Computed values

bare Ni(111), surface Ni atom (bonded to 9 Ni, and to C of the adsorbate; 0.1 Å above the adsorbate-free surface's top heavy atom) beside the adsorbed product of the step ZnEt2 → ZnEt* + Et*, coverage 1.20 per nm² by PBEsol ΔSCF on r2SCAN+rVV10 geometries (remark: its lab check passed, but had no case like this; its calibration, in a metal, may not carry over; the product may have lower forms; about the mean of a spin-split line) -> E_B(Ni 2p3/2) (E_F = 0, calibrated to one experimental line) 852.03 eV
clean (010)-oriented NiSi surface (Pnma convention, b shorter than a and c), surface Ni atom (bonded to H and 4 Si, and to C and B of the adsorbate; 0.2 Å above the adsorbate-free surface's top heavy atom) beside intact adsorbed BMe3, coverage = 0.89/nm2 by r2SCAN ΔSCF on r2SCAN+rVV10 geometries (remark: its lab check passed, but had no case like this; the thin slab distorts; the surface is metastable, as it has a lower form; its calibration, in a metal, may not carry over) -> E_B(Ni 2p3/2) (E_F = 0, calibrated to one experimental line) 853.15 eV